First-principles data

* Al2CrHf3C2 [P3m1]: SevenNet-0 (machine-learned potential) volume 15.2 Å³/atom
* Co3Zr [Pm-3m]: PBEsol density of states within about 0.2 eV of the Fermi level 1.275 states/eV per atom, mean Fermi velocity 2.436 10⁵ m/s, shear modulus (Hill average) 76.72 GPa, Young's modulus (Hill average) 203.3 GPa, elastic constant C11 257.2 GPa, elastic constant C12 161.5 GPa
* BaSeP2O8 [C2/m]: DD-r2SCANH calculated band gap 5.53 eV
* MnCa2SbO6 [C2/m], +3.6% shear strain between [001] and [010]: r2SCAN (remark: not the ground state) electron effective mass 1.28 m_e
* Sn4CdZnO6 [Pm]: PBEsol hole mass (harmonic mean over directions) 1.696 m_e
* Fe2NiB [I-4], +0.5% uniaxial strain along [001]: PBEsol calculated band gap 0.00 eV
* In2MoNaF6 [P4/mmm], P4/mmm order with 33% unlike pairs: r2SCAN largest spin moment on one atom 2.583 μB, energy relative to the Fm-3m order 58.95 meV/atom
* Ca2ZrSnS6 [P21/c], +1.6% biaxial strain in the (001) plane, other dimensions held: PBEsol hole mass (harmonic mean over directions) 0.541 m_e, energy relative to the unstrained cell 5.405 meV/atom, mean in-plane stress, positive in tension 2.543 GPa
* SrGe2P2 [R-3m], -0.75% uniaxial strain along [0001]: rev-vdW-DF2 density of states within about 0.2 eV of the Fermi level 0.049 states/eV per atom, energy relative to the unstrained cell 0.282 meV/atom, uniaxial stress, positive in tension -0.471 GPa
* Ni5Cu2Au2 [Immm]: r2SCAN magnetic moment 0.31 μB/atom
* LiYbRhSb [F-43m]: PBEsol volume 17.6 Å³/atom
* Zr2MoC2 [P-6m2], on the lattice of Ti2MoC2: PBEsol calculated band gap 0.00 eV
* Na9PTe3 [Pm-3m]: WC (remark: doubtful: it includes the strain energy of another functional's geometry) formation energy -0.72 eV/atom
* Ga4InHgSe8 [P-42m]: PET-OMAD-S (machine-learned potential) shear modulus (Hill average) 19.86 GPa, Young's modulus (Hill average) 50.35 GPa, elastic constant C11 60.51 GPa, elastic constant C12 37.00 GPa, elastic constant C13 24.83 GPa, elastic constant C33 42.09 GPa
* CClN [R3m]: r2SCAN+D3(BJ)+SOC electron effective mass 1.04 m_e
* BiCa3ClBr2 [P4/mmm]: HSE06 density 3.785 g/cm³, mean distance to the nearest neighbour 3.048 Å, lattice constant a 6.096 Å, lattice constant c 6.192 Å, mean distance from the Bi site to its 6 nearest neighbours 3.064 Å
* Co6Mg3Al2Si [Immm]: r2SCAN volume 11.8 Å³/atom
* IrTiO4 [Pmmm]: PBEsol density of states within about 0.4 eV of the Fermi level 0.313 states/eV per atom, shear modulus (Hill average) 98.21 GPa, Young's modulus (Hill average) 262.2 GPa, highest zone-centre vibration of the computed cell 761.4 cm⁻¹, energy relative to the I41md order -20.51 meV/atom, Poisson's ratio (Hill average) 0.335
* Co2MgB2 [I4/mmm]: PBEsol (remark: without LO-TO splitting) highest zone-center phonon 576 cm-1
* AlZnCuSe3 [Cm]: r2SCAN density 4.914 g/cm³, mean distance to the nearest neighbour 2.376 Å, lattice constant a 6.880 Å, lattice constant b 11.94 Å, lattice constant c 6.856 Å, β of the conventional cell 109.5 °
* Zn3BeS4 [P-43m]: LDA volume 17.3 Å³/atom
* WMoZr6N12 [Cm], +1.5% uniaxial strain along [010], other dimensions held: PBEsol (remark: doubtful) hole mass (harmonic mean over directions) 1.541 m_e
* AlKSe2 [I4/mcm]: HSE06+BSE reflectance at 589 nm 17.42 %, refractive index at 589 nm 2.433
* NbZnNO [P4/nmm]: r2SCAN formation energy -0.79 eV/atom
* Gd2CN2O2 [P-3m1], +0.75% biaxial strain in the (0001) plane: DD-RSH-CAM calculated band gap 5.78 eV
* Al2CuCo [Imm2]: PBEsol volume 12.5 Å³/atom
* ZrMg2SiO6 [R3]: HSE06 electron effective mass 1.56 m_e
* GaHg2NaS4 [I-42m]: AM05 calculated smallest direct gap 0.797 eV
* CoPtNi3Al5 [I4mm], -3% biaxial strain in the (001) plane: r2SCAN density of states within about 0.4 eV of the Fermi level 0.441 states/eV per atom, energy relative to the unstrained cell 11.01 meV/atom, mean in-plane stress, positive in tension -4.660 GPa
* MgZnTiO4 [Cm]: r2SCAN density 4.095 g/cm³, mean distance to the nearest neighbour 1.926 Å, lattice constant a 11.06 Å, lattice constant b 3.119 Å, lattice constant c 4.985 Å, β of the conventional cell 108.1 °
* SnMg2F6 [P-62m], +0.5% uniaxial strain along [0001]: PBEsol volume 13.6 Å³/atom
* Ca3AsClBr2 [P4/mmm]: PBEsol bulk modulus 39 GPa